According to transition-state theory on r2SCAN on r2SCAN+rVV10 geometries, one triplet O2 molecule in amorphous phase of Si2N2O (remark: not checked against measurements; a learned potential made the glass; the search can miss sites where the gas takes an electron or reacts; for the intact gas, which may also react with the glass; uncertain by an order of magnitude or more; a real film may be far more permeable; in some cells the gas is partly an ion, which semilocal DFT favours, or the gas reacts beyond the saddle, or another electronic state may be lower, or some of the gas's spin passes to the glass) has a decadic logarithm of the gas permeability coefficient in mol/(m s Pa), low-concentration limit, 25 °C, median of 5 model cells of -79.7, a decadic logarithm of the gas permeability coefficient in mol/(m s Pa), low-concentration limit, 200 °C, median of 5 model cells of -56.1, a decadic logarithm of the gas permeability coefficient in mol/(m s Pa), low-concentration limit, 400 °C, median of 5 model cells of -44.1 and a decadic logarithm of the gas permeability coefficient in mol/(m s Pa), low-concentration limit, 900 °C, median of 5 model cells of -31.9.
At the ωB97M-V/C-PCM//B3LYP-D4 level, the aqueous cleavage of the Sn-O bond of Sn(OH)3-OSn(OH)2CH3 (a cluster model of a tin-oxo resist) by HCl (3 further explicit waters, etchant at 1 mol/L, its parts already together, a path on which the metal first binds the new group) (remark: this method missed its lab check; the change with temperature is unreliable; the metal has fewer neighbors than in many solids, so may react far more easily than its film; the metal may hold too few waters; ωB97M-V's barriers on metals are below measured ones; forms with a further bridge, which can be much lower, were left out) shows a log10 of the Eyring rate constant per bond (s⁻¹) at 80 °C and 1 M preassociated etchant of 8.3.
According to PBE0-D3(BJ)//ωB97X-D3(BJ), the gas-phase reaction MoOF4 + Si(OCH3)(OSiH3)3 → MoO(OSi(OSiH3)3)F3 + CH3F (second reactant: a molecular model of a methoxy group; surface modeled: silica) (remark: not checked against measurements) has a H(TS) − H(separated reactants) at 298 K on the singlet (S = 0) surface of 194.7 kJ/mol.
According to ωB97M-V//r2SCAN+rVV10, the etch step (*Si)3SiH + H2O2(g) → (*Si)2SiH(OH) + *Si(OH) (H2O2 breaking the Si-Si back bond) on Si(111), with one H on each top Si atom (1.15 nm² cell) (remark: not checked against measurements) has an E_ads of the reactant prior to reaction (more negative = stronger binding) of -0.20 eV and an energy change from the separated reactants to the product of -3.61 eV.